Computed values

CdHg4ZnS6 (space group Cm) was studied in PET-OMat-S (machine-learned potential), where its volume equals 25.6 Å³/atom.
Within r²SCAN, SnSi$_2$Ge$_3$ (space group Cc) ((001) biaxial strain, ε = +0.75%) is found to have a computed band gap of 0.59 eV.
Within WC, TiTaRu$_2$ (space group P4/mmm) is found to have an energy of formation of -0.52 eV/atom.
Within PBE+D3(BJ), NbWMo2S8 (space group Cm) (at 6 GPa) (remark: doubtful) is found to have a density of states within about 0.4 eV of the Fermi level of 0.233 states/eV per atom.
Within PET-OMat-S (machine-learned potential), GaNbC$_2$ (space group P6$_3$mc) is found to have an elastic constant C44 of 50.08 GPa, a Poisson's ratio (Hill average) of 0.333, a longitudinal speed of sound in a polycrystal of 6.215 km/s, a transverse speed of sound in a polycrystal of 3.113 km/s and an elastic Debye temperature of 435.0 K.
HgS (space group P63mc) (+1.5% biaxial strain in the (0001) plane) was studied in PET-MAD-S 1.6 (machine-learned potential), where its energy relative to the unstrained cell equals 3.012 meV/atom and its mean in-plane stress, positive in tension equals 1.242 GPa.
Ge$_2$SSe$_3$ (space group C2) ((001) biaxial strain, ε = +2.4%) was studied in LAK, where its computed band gap equals 2.43 eV.
Li2FeP2S6 (space group P312) was studied in MACE-MPA-0 (machine-learned potential), where its volume equals 19.1 Å³/atom.
GeHfO4 (space group Cmmm) (-2.4% uniaxial strain along [001]) was studied in PBE, where its energy relative to the unstrained cell equals 7.478 meV/atom and its uniaxial stress, positive in tension equals -8.804 GPa.
Within PBEsol, NiCuSn2 (space group P-3m1) (on the lattice of AuCuSn2) is found to have a density of states within about 0.4 eV of the Fermi level of 0.507 states/eV per atom.
SnSi$_{11}$ (space group P-4m2) was studied in PBEsol, where its volume equals 21.1 Å³/atom.
In$_3$GaO$_6$ (space group R3) was studied in HSE06@PBE, where its computed band gap equals 2.92 eV.